First-principles data

r2SCAN gives trinickel silicide (Pm-3m) a bulk modulus (uniform strain with no internal relaxation) of 239 GPa.

r2SCAN gives titanium disilicide (Cmcm) a bulk modulus (uniform strain with no internal relaxation) of 145 GPa.

r2SCAN gives IrAl (Pm-3m) a bulk modulus (uniform strain with no internal relaxation) of 253 GPa.